Q: What does PBEsol ΔSCF on r2SCAN+rVV10 geometries give for a C atom (in CH3AlCl; bonded to 3 H and Al) of the adsorbed product of the step O-H* + AlMe2Cl → O-AlMeCl* + CH4 on (101) surface of α-cristobalite SiO2 with a single-silanol density of 4.9 nm⁻² (areal coverage of 0.61 per square nanometer) (remark: its lab check passed, but had no case like this; the product may have lower forms)?
A: The C 1s core ionization energy (relative to the vacuum level of the surface with no adsorbate, calibrated using one experimental peak) is 289.35 eV.